zircon-type HfSiO₄, yttrium-hydrogen pair (Y(Hf)–Hᵢ), charge +1, spin 1/2, about C1 symmetry, nucleus: Y with 8 O at 2.14 to 2.63 Å and 1 H at 2.62 Å, part of the defect, 2.63 Å from the atom with the most spin by HSE06 → Voronoi spin population of the atom 0.001 electrons, atomic s spin population ρ_s (PAW sphere) -0.001 electrons, p contribution to the site's PAW-sphere spin magnetisation 0.001 electrons, atomic f spin population ρ_f (PAW sphere) 0.001 electrons
diamond cubic Si (Fd-3m), substitutional silver atom, charge +1, spin 1, about Cs symmetry, nucleus: Si with 4 Si at 2.35 to 2.38 Å, 6.75 Å from the atom with the most spin, mean of 2 alike by r2SCAN on HSE06 geometries (remark: the ground state is unsure) → Voronoi spin population of the atom 0.022 electrons